Computed values

| formula | space group | system | method | E_vac − E_F [eV] |
|---|---|---|---|---|
| orthorhombic TaPd₆Cu₅ intermetallic | Cmmm | (0 1 0) slab, thickness t = 11.8 Å | hybrid DFT (HSE06) | 4.47 |
| Ta3Nb4 | I4/mmm | (110) surface, 7.0 Å film | DFT (r2SCAN) | 4.75 |
| Sc3Zn2Ga | P-3m1 | (11-20) surface, 7.0 Å film | BEEF-vdW | 4.05 |
| tetragonal CaIrGa₃ intermetallic | I4mm | (1 0 0) slab, thickness t = 8.4 Å | DFT (PBEsol) | 3.50 |